Formula	Symmetry	Functional	Volume [Å3/atom]
IrPdCuAl	F-43m	r2SCAN+rVV10	13
Au<sub>2</sub>GeSSe<sub>2</sub>	Imm2	HSE06 hybrid DFT	24
Zr6AlGa2N3	C2/m	r2SCAN+rVV10	16
V<sub>2</sub>Sn	I4/mmm	DFT (PBEsol)	15